Calculated properties

DFT (PBE) predicts that rhombohedral MgZnTi₂O₆ (R3, #146) has a heat of formation of -2.69 eV/atom.